DFT results

We ran HSE06 ΔSCF on r²SCAN+rVV10 geometries on a surface Ga atom (bonded to 3 O, and to O of the adsorbate; 0.1 Å below the adsorbate-free surface's top heavy atom; Ga-O 1.76 to 1.87 Å, Ga-adsorbate O 1.94 Å) beside reacted HCOOH (split into CHO2 (on Ga) and H (on O)) on pristine (010) facet of β-phase Ga₂O₃ (surface coverage 0.73 nm⁻²) (remark: its lab check passed, but had no case like this; the surface is metastable, as it has a lower form; other products may be lower) and found that its ΔEB(Ga 2p3/2) relative to the substrate line is -0.09 eV.